r2SCAN gives a (101) slab of K5Tl(CN2)3 (P1, #1) an E_surf of 0.23 J/m^2.

r2SCAN gives a (110) slab of W16O47(O2) (P1, #1) an E_surf of 0.41 J/m^2.